DFT results

According to r2SCAN, the (01-12) facet of Be6BCl3F12 (R3m, no. 160) has a surface energy of 0.5 J/m2.

According to r2SCAN+rVV10, the (111) surface of Pt9Ge2As6 (Fm-3m) has a surface energy of 1.0 J/m2.